DFT results

At the rSCAN level, an isolated sheet of Bi₃SbS₆ (remark: doubtful) shows an ionization potential (IP) of 6.31 eV. At the LDA level, an isolated sheet of Ge₂SSe (+4% in-plane biaxial strain) shows an ionization potential (IP) of 5.13 eV. At the HSE03 level, a sheet of Pb2SeTe shows an ionization potential (IP) of 4.59 eV. According to PBE, a sheet of GaS (+0.8% uniaxial strain in its plane, at right angles to a shortest lattice vector) has an ionization potential (IP) of 6.20 eV. According to PBEsol, a sheet of MoTe2 (+4.5% uniaxial strain in its plane, at right angles to a shortest lattice vector) has an ionization potential (IP) of 4.96 eV. At the HSE03 level, a sheet of InGaSe2 (+3.2% uniaxial strain along a shortest lattice vector, other dimensions held) (remark: doubtful) shows an ionization potential (IP) of 6.19 eV. According to PBEsol, an isolated sheet of GaTe has an ionization potential (IP) of 5.34 eV. According to r²SCAN+D3(BJ), an isolated sheet of AgI has an ionization potential (IP) of 5.84 eV.